1. Sr3YIrO6 in R-3c: r2SCAN specific isochoric heat capacity c_v at T = 298 K 0.357 J/g·K
2. CsNaTiO3 in Cmcm: r2SCAN specific isochoric heat capacity c_v at T = 298 K 0.484 J/g·K